According to r2SCAN on r2SCAN+rVV10 geometries, P3̅m1 HfS2 with N at 3.1×10²⁰ cm⁻³ on 1.04% of S sites (bulk layered material, ordered neutral dopants, lattice constants fixed at pristine r2SCAN+rVV10 values, SOC neglected) (remark: the same calculation in HSE06 missed its lab check) has a hole optical effective mass along c from the rigid bands of the pristine host at equal carrier density of 0.353 m₀ and a m_opt,⊥c of the pristine host under rigid-band hole doping to the same carrier concentration of 2.38 m₀.
At the DFT-r2SCAN level, Sb-doped 4H-SiC (P6₃mc, 0.781% of C sites substituted, 3.8×10²⁰ cm⁻³) (neutral dopant in a periodic supercell, hexagonal site with 4 Si neighbors, undoped r2SCAN lattice parameters, 3m site symmetry, without SOC) (remark: the same calculation in HSE06 missed its lab check; another form is close in energy, and other methods may prefer it) shows a c-axis electron conductivity mass of the pristine host under equivalent rigid-band n-type doping of 0.450 m₀ and a m_opt,⊥c (undoped host, RBA, matched electron concentration) of 0.389 m₀.
According to DFT-r2SCAN, the P-4m2 phase of GaAlAs2 with silicon substituted for 3.12% of its aluminum atoms (3.4×10²⁰ dopants per cm³) (ordered alloy, periodic dopants in charge state q = 0, undoped lattice parameters from r2SCAN, w/o SOC) (remark: the same calculation in HSE06 missed its lab check) has a c-axis electron conductivity mass of the pristine host under equivalent rigid-band n-type doping of 0.337 m₀ and a m_opt,⊥c (undoped host, RBA, matched electron concentration) of 0.254 m₀.
According to DFT-r2SCAN, Zr-substituted α-Ga2O3 (R-3c) ([Zr] = 1.3×10²¹ cm⁻³, 3.12% of Ga sites) (periodically repeated neutral dopants, lattice constants fixed at the undoped r2SCAN values, no SOC) (remark: the same calculation in HSE06 missed its lab check) has a c-axis electron conductivity mass of the pristine host under equivalent rigid-band n-type doping of 0.454 m₀ and a m_opt,⊥c (undoped host, RBA, matched electron concentration) of 0.431 m₀.